First-principles data

We ran HSE06@PBE on Ca₂BiTaO₆ (space group I4/m, tetragonal) (under 2 GPa) and found that its calculated band gap is 3.6 eV. We ran MACE-MPA-0 (machine-learned potential) on MgCdO₂ (space group P3m1, trigonal) and found that its volume is 15 Å³/atom. We ran LAK on CaCd2Sb2 (space group P-3m1) (remark: doubtful: it includes the strain energy of another functional's geometry) and found that its heat of formation is -0.5 eV/atom. When CoCuAl₂ (space group P3m1, trigonal) is calculated with DFT (PBEsol), the magnetic moment is 0.3 μB per atom. We ran DFT (PBEsol) on SrCaHfNbO₆ (space group F4̄3m, cubic) and found that its heat of formation is -3.1 eV/atom. When Hf₂ZrTiO₈ (space group C222, orthorhombic) ((001) biaxial strain, ε = +3%) is calculated with DFT (PBEsol) (remark: doubtful), the hole conductivity effective mass (directional harmonic mean) is 1.832 m_e. We ran DFT (PBEsol) on ZrTaPtZn (space group P4mm, tetragonal) and found that its a is 3.418 Å, its c-axis length is 5.817 Å, its mass density is 13.01 g/cm^3 and its mean distance to the closest neighbouring atom is 2.781 Å. When AgCu4NiSn2 (space group Pm) is calculated with MACE-MPA-0 (machine-learned potential), the Voigt–Reuss–Hill shear modulus is 32.65 GPa, the Hill Young's modulus EH is 88.90 GPa, the Poisson's ratio νH in the Hill approximation is 0.361, the longitudinal wave speed cL in a polycrystal is 4.056 km/s, the transverse wave speed cT in a polycrystalline solid is 1.890 km/s and the Debye temperature from elastic wave velocities is 257.2 K. We ran DFT-LDA on Mo₆SnS₈ (space group R3̄, rhombohedral) (-0.8% [0001] uniaxial strain) (remark: doubtful) and found that its electronic DOS in a window of about ±0.4 eV centered on the Fermi energy is 0.476 states/eV per atom. We ran HSE06@PBE on GaAlAs₂ (space group P3m1, trigonal) (under 0.5 GPa) and found that its calculated minimum direct band gap is 1.300 eV. We ran DFT (PBEsol) on C15 CaPd2 (space group Fd-3m) and found that its electronic DOS in a window of about ±0.2 eV centered on the Fermi energy is 0.573 states/eV per atom. When FeCo2Ni (space group C2/m) is calculated with DFT (PBEsol), the magnetic moment is 1.6 μB per atom.